We ran r²SCAN+SOC on a (100) slab of HfCu2Si2 (I4/mmm, tetragonal) (5.5 Å thin film) and found that its workfunction is 4.63 eV.

We ran DFT (r2SCAN) on ZrRhAs (P-62m, hexagonal) and found that its formation energy per atom is -1.11 eV atom⁻¹.

We ran DFT (PBEsol) on a (110) slab of Fe3Pd5 (P4/mmm, tetragonal) (5.7 Å thin film) and found that its workfunction is 4.83 eV.

We ran hybrid DFT (HSE06) on substitutional Cu on the Ni site (next to 1 La, 4 Ni, 3 Sn and 3 Y) in LaYNi4Sn2 (P-6m2, hexagonal) (1 in every 16 substituted) (remark: doubtful: it includes the strain energy of another functional's geometry) and found that its energy of substitution is 0.22 eV.